r2SCAN+rVV10 predicts that a free-standing (100) slab of tetragonal (P42/nmc) Hf$_{0.5}$Zr$_{0.5}$O$_{2}$ with 12 cation layers (indexed on a 3.6 × 3.6 × 5.2 Å cell, Hf and Zr in alternate planes, bare) (remark: not checked against measurements; it may have no barrier to the lower form; only metastable) has a size of the in-plane polar shift between the cation and anion sublattices in the middle of the film of 0.018 Å and an abs. OOP polar displacement, cations vs. anions, film center of 0.010 Å.
r2SCAN+rVV10 predicts that a free-standing (001) slab of tetragonal (P42/nmc) HfO$_{2}$ with 6 cation layers (indexed on a 3.6 × 3.6 × 5.2 Å cell, at +1.5% biaxial strain, bare) (remark: not checked against measurements; it may have no barrier to the lower form; only metastable) has a size of the in-plane polar shift between the cation and anion sublattices in the middle of the film of 0.082 Å and an abs. OOP polar displacement, cations vs. anions, film center of 0.000 Å.
r2SCAN+rVV10 predicts that a free-standing (110) film of 6 cation layers cut from tetragonal (P42/nmc) ZrO2 (indexed on a 3.6 × 3.6 × 5.2 Å cell, with 2 × (O replaced by 2 F) on each face per 26 Å² cell) (remark: not checked against measurements; it may have no barrier to the lower form; only metastable) has a size of the in-plane polar shift between the cation and anion sublattices in the middle of the film of 0.035 Å and an abs. OOP polar displacement, cations vs. anions, film center of 0.002 Å.